| Formula | Symmetry | System | Functional | Nearest-neighbour K–Se distance, charge state +1 [Å] | K dopant offset from the lattice site at q = +1 [Å] | Nearest-neighbour K–Se distance, charge state 0 [Å] | K dopant offset from the lattice site at q = 0 [Å] | Nearest-neighbour K–Se distance, charge state -1 [Å] | K dopant offset from the lattice site at q = -1 [Å] |
|---|---|---|---|---|---|---|---|---|---|
| ordered Mg0.125Zn0.875Se | F-43m, cubic | potassium incorporated on the magnesium sublattice (K_Mg), alloy with ordered site occupancies | r2SCAN | 2.90 | 1.17 | 2.79 | 0.56 | 2.84 | 0.28 |